Simulation summary

Q: What does HSE06 hybrid DFT give for NaBe4P3 (space group P4/mmm)?
A: The calculated Eg is 1.05 eV.